First-principles data

According to DFT-r2SCAN, rhombohedral Zr₃In₂N₂ (R-3m) has a density of 7.45 g/cm3, a signed distance to the hull of all other phases (positive above) of 102 meV per atom, a cohesive energy of the solid of 5.67 eV per atom and a Fermi-level density of states of 0.63 per eV per atom.

According to DFT-r2SCAN, rhombohedral rhenium diboride (ReB₂) (R-3m) has a density of 12.60 g/cm3, a cohesive energy of the solid of 7.02 eV per atom and a Fermi-level density of states of 0.19 per eV per atom. Experimentally, ReB2 (hexagonal, P63/mmc) has a density of 12.68 g/cm³ (theoretical density).

At the DFT-r2SCAN level, Fe4Co3 (R-3m) shows a density of 8.33 g/cm3, a signed distance to the hull of all other phases (positive above) of 89 meV per atom, a cohesive energy of the solid of 4.80 eV per atom and a Fermi-level density of states of 0.47 per eV per atom.

According to DFT-r2SCAN, cubic K₂LiGdH₆ (Fm-3m) has a density of 2.59 g/cm3 and a cohesive energy of the solid of 2.45 eV per atom.